With r²SCAN with HSE06 band edges, we obtain for a vacancy on the In sublattice in Ga7InN8 in No. 8 a zero-phonon line (ZPL) for hole capture at q = -1 of 1.58 eV, a reorganization energy for hole capture by the q = -1 defect of 0.32 eV, an average phonon energy ⟨ħω⟩ for hole trapping at a defect of charge -1 of 48 meV, a lower bound on the electron–phonon coupling strength (Huang–Rhys S) for hole capture at defect charge -1 of 6.6, a classical hole capture barrier (q = -1) of 1.25 eV and an emission peak energy for radiative hole capture in charge state -1 of 1.26 eV.

With r²SCAN, we obtain for the (101) surface of α-AgSbS2 in C2/c (ending in half a plane of Ag over S) a γ_surf of 0.24 J/m^2.